DFT results

Task: estimate the r2SCANh result for AlGa₂₄In₇N₃₂ (No. 215).
Answer: volumetric mass density 6.33 g cm⁻³ and ΔE vs. competing phases 53 meV atom⁻¹

Task: estimate the DFT-r2SCAN result for Ga₂NpRu (No. 63).
Answer: volumetric mass density 10.89 g cm⁻³, ΔE vs. competing phases 54 meV atom⁻¹, E_coh 4.58 eV/atom and N(EF) 0.66 per eV per atom

Q: What does DFT-r2SCAN give for BeMgP₄Sn₂ (No. 82)?
A: The volumetric mass density is 3.67 g cm⁻³, the ΔE vs. competing phases is 30 meV atom⁻¹ and the E_coh is 3.52 eV/atom.

Q: What does DFT-r2SCAN give for FeCoGe4 (Cmmm)?
A: The volumetric mass density is 6.76 g cm⁻³, the ΔE vs. competing phases is 191 meV atom⁻¹, the E_coh is 4.04 eV/atom and the N(EF) is 0.20 per eV per atom.